one Cr adatom at the A step of Au(111), the step with a square microfacet by transition-state theory on RPBE with r2SCAN+rVV10's prefactor (remark: the same calculation in r2SCAN+rVV10 missed its lab check on barriers; only a scale, as the barrier is under 3 kT) -> rate constant k(100 °C) per path for terrace hops 6.1e+10 s⁻¹, rate constant k(250 °C) per path for terrace hops 1.4e+11 s⁻¹, rate constant k(400 °C) per path for terrace hops 2.3e+11 s⁻¹
hydroxyl-covered monoclinic HfO2(-111) with OH densities of 2.3 nm⁻² (terminal) and 2.3 nm⁻² (bridging), surface Hf atom (bonded to 6 O, and to C and Zn of the adsorbate; 1.6 Å below the adsorbate-free surface's top heavy atom) beside intact adsorbed ZnMe2, adsorption density 0.76 nm⁻² by PBEsol ΔSCF on r2SCAN+rVV10 geometries (remark: its lab check passed, but had no case like this; less sure for a transition metal in a compound) -> Hf 4f7/2 relative binding energy (substrate line set to zero) 0.17 eV
pre-reactive complex for the protonolysis reaction Al(CH3)3 + CH3CH2OH → Al(CH3CH2O)(CH3)2 + CH4 in the gas phase, singlet state by ωB97M-V//ωB97X-D3(BJ) (remark: not checked against measurements) -> relative enthalpy at 298 K (vs. separated reactants) -83.2 kJ mol⁻¹
the reaction Rh(MeCp)(chd)* → Rh(cyclo[C(CH2)CHCHCHCH])(chd)* + H* on Rh(211) precovered with 7.9 O per nm², 1.78 nm² cell, chd: 1,3-cyclohexadiene by harmonic transition-state theory on optB88-vdW//rev-vdW-DF2 (remark: the same calculation in rev-vdW-DF2 missed its lab check on clean surfaces' barriers; the layer rearranges into a higher form than its reference, and a lower one may exist; an adsorbate's ring lies on the surface, and has nearly left its metal; may be too fast, as any rise to the separated fragments isn't counted) -> lg(k_fwd/s⁻¹) at 200 °C 8.2, lg(k_fwd/s⁻¹) at 300 °C 9.0, lg(k_fwd/s⁻¹) at 400 °C 9.5
a-In-Zn-O (cation ratio In:Zn = 1:5), O atom (bonded to 1 In and 3 Zn; 4.00 Å from the defect) at interstitial H (charge -1; as a hydroxyl; nearest metals Zn at 2.3 Å, Zn at 2.5 Å, Zn at 2.5 Å, Zn at 2.5 Å and In at 2.8 Å) by HSE06 on r2SCAN geometries (remark: such values missed their lab check; a learned potential made the glass; it may ionize in a larger cell; metals trap two of the electrons, and in HSE06 such forms are almost never as stable as charge +1; includes a lasting rearrangement of the glass) -> ¹⁷O quadrupolar coupling constant C_Q -1.94 MHz
(2×2) adatom and rest-atom reconstruction of bare Si(111), C atom (in CH3; bonded to 3 H, and to Si of the surface) of reacted AlMe3 (split into C2H6Al (on Si) and CH3 (on Si)), adsorption density 0.65 nm⁻² by r2SCAN ΔSCF on r2SCAN+rVV10 geometries (remark: not checked against measurements; the real surface's full reconstruction is left out; other products may be lower) -> C 1s BE shift from the vapor-phase AlMe3 value for C with bonds to 3 H and Al -0.89 eV, initial-state contribution to ΔE_B(C 1s), referenced to the C site with one Al and 3 H neighbors in Al(CH3)3(g) 1.14 eV, final-state relaxation contribution to the C 1s BE shift with respect to the C atom bonded to 3 H and Al in the gas-phase trimethylaluminium molecule -2.03 eV
clean α-Al2O3(0001) surface, reaction Al* + 3 HCl(g) + CH3CN(g) → Al vacancy holding 3 H + AlCl3(CH3CN)(g) at a top Al atom (originally bonded to 3 O), 1.37 nm² supercell by rev-vdW-DF2//r2SCAN+rVV10 (remark: not checked against measurements) -> overall reaction energy per atom removed -2.40 eV
a-In–Ga–Zn–O with cation ratio In:Ga:Zn = 2:3:1, O atom (bonded to 2 In and 1 Ga; 2.51 Å from the defect) at interstitial H (charge -1; as H on metal; nearest metals In at 1.9 Å, In at 1.9 Å, In at 2.8 Å, Ga at 3.0 Å and Ga at 3.1 Å) by LAK on r2SCAN geometries (remark: such values missed their lab check; a learned potential made the glass; usually not the lowest form at this charge; includes a lasting rearrangement of the glass) -> ¹⁷O quadrupolar coupling constant C_Q 6.11 MHz